Simulation summary

With r²SCAN, we obtain for ThSb [Pm-3m] an electronic density of states near the Fermi level (within about 0.2 eV) of 0.921 states/eV per atom and a Fermi-surface average of v_F of 4.312 10⁵ m/s. Calculations on the (100) surface of Hf3NbCN2 [Imm2] (11.1 Å film) with HSE06 yield an electronic density of states near the Fermi level (within about 0.2 eV) of 0.389 states/eV per atom. Calculations on Hf2ZrNbN4 [I-4m2] with r2SCAN+SOC yield an electronic density of states near the Fermi level (within about 0.2 eV) of 0.370 states/eV per atom. Calculations on Fe4Mn (010) [Fmmm, no. 69] (5.9 Å film) with PBEsol (remark: doubtful) yield an electronic density of states near the Fermi level (within about 0.2 eV) of 1.228 states/eV per atom, a spin polarization near the Fermi level of -9.00 % and a largest atomic spin magnetic moment of 2.564 μB. Calculations on IrMn2N (11-20) [P-6m2, no. 187] (4.0 Å film) with HSE06 yield an electronic density of states near the Fermi level (within about 0.2 eV) of 0.278 states/eV per atom, a spin polarization near the Fermi level of 34.20 % and a largest atomic spin magnetic moment of 3.800 μB. With PBEsol, we obtain for lanthanum monogermanide (LaGe) [Cmcm, no. 63] an electronic density of states near the Fermi level (within about 0.2 eV) of 0.675 states/eV per atom. With BEEF-vdW, we obtain for Mo8W3Nb (010) [Cmmm, no. 65] (9.4 Å film) an electronic density of states near the Fermi level (within about 0.2 eV) of 0.749 states/eV per atom. Calculations on AgCeAs2 (100) [P4/nmm, no. 129] (6.1 Å film) with optPBE-vdW yield an electronic density of states near the Fermi level (within about 0.2 eV) of 1.373 states/eV per atom, a spin polarization near the Fermi level of 55.35 % and a largest atomic spin magnetic moment of 0.689 μB. With r²SCAN, we obtain for PdTi4 (001) [I4/mmm, no. 139] (8.5 Å film) an electronic density of states near the Fermi level (within about 0.2 eV) of 1.121 states/eV per atom. Calculations on Au6Sr2Ba [P6/mmm, no. 191] with N12 (remark: doubtful) yield an electronic density of states near the Fermi level (within about 0.2 eV) of 0.275 states/eV per atom. Calculations on AlAu8 (101) [I4/mmm, no. 139] (3.6 Å film) with HSE06 (remark: doubtful) yield an electronic density of states near the Fermi level (within about 0.2 eV) of 0.360 states/eV per atom. Calculations on the (100) surface of LaRhSb2 [P4/nmm] (13.1 Å film) with HSE06 yield an electronic density of states near the Fermi level (within about 0.2 eV) of 0.504 states/eV per atom. With HSE06, we obtain for the (010) surface of Ti3ZnAl [Cmcm] (10.3 Å film) an electronic density of states near the Fermi level (within about 0.2 eV) of 1.073 states/eV per atom. With r²SCAN, we obtain for Al3CuSc2YGe2 (010) [Amm2, no. 38] (11.8 Å film) an electronic density of states near the Fermi level (within about 0.2 eV) of 0.444 states/eV per atom. With r²SCAN, we obtain for a (10-10) film of TaW6 (about 10 Å thick ({541} on the underlying cubic axes), with Mo for the outermost W) an electronic density of states near the Fermi level (within about 0.2 eV) of 0.619 states/eV per atom. Calculations on WTa4 (100) [I4/m, no. 87] (7.3 Å film) with GAM yield an electronic density of states near the Fermi level (within about 0.2 eV) of 1.018 states/eV per atom.